| compound | space group | theory | bulk elastic modulus [GPa] | expt. |
|---|---|---|---|---|
| Y2Si3O3N4 | P-421m | r²SCAN | 171 | - |
| Ti2Ge | I4/mmm | r²SCAN | 130 | - |
| AgCuCdSiTe4 | I-4 | r²SCAN | 49 | - |
| LuFe4B | P6/mmm | r²SCAN | 161 | - |
| Hg7Cd8PtSe8S8 | P1 | r²SCAN+rVV10 | 56 | - |
| MgFe2O(PO4)2 | Pnma | r²SCAN+U | 79 | - |
| K2Pb2O3 | I213 | r²SCAN | 24 | - |
| Zn5TeSe4 | R3m | r²SCAN+rVV10 | 64 | - |
| IrSb7Te16F48 | P1 | r²SCAN+rVV10 | 20 | - |
| Y2Pt2In | P4/mbm | r²SCAN | 107 | - |
| 6H-CaAlSi | P63/mmc | GGA-PBEsol | 60 | - |
| Li2In2SiSe6 | Cc | r²SCAN+rVV10 | 28 | - |
| Ti6C2N | P42/mnm | r²SCAN | 202 | - |
| NbPt2Zn | I4/mmm | r²SCAN | 222 | - |
| CaMn2F6 | P42/mnm | r²SCAN | 88 | - |
| LaHf2Ir2 | I4/mmm | r²SCAN | 138 | - |
| AgCd8Zn3Te12 | P1 | r²SCAN | 42 | - |
| MnPt2Cu5 | Pbam | r²SCAN | 180 | - |
| KTaO3 | Pm-3m | r²SCAN+rVV10 | 214 | bulk modulus = 230 GPa |
| Mn5Ga2Si | Cmcm | r²SCAN | 96 | - |
| LiMgPtAl | F-43m | r²SCAN | 103 | - |
| Y7InV8O32 | I-4 | r²SCAN | 156 | - |
| ScS | P63/mmc | r²SCAN | 107 | - |
| anti-Th3P4-type La4Sb3 | - | GGA-PBEsol | 61 | - |
| Pr5Bi4Te | I4/m | r²SCAN | 55 | - |
| HfPtSi | F-43m | r²SCAN | 174 | - |
| Mg4Pt2AlSi | P-6m2 | r²SCAN+rVV10 | 105 | - |
| Mn5Ge | Cmmm | r²SCAN | 73 | - |
| Ti2InN MAX phase | - | GGA-PBEsol | 150 | - |
| chalcopyrite CuGaTe2 | I-42d | r²SCAN+rVV10 | 58 | bulk modulus = 44 GPa (chalcopyrite) |
| Ho6Cu2In | Immm | r²SCAN | 59 | - |
| Bi2MnScO6 | C2/c | r²SCAN | 97 | - |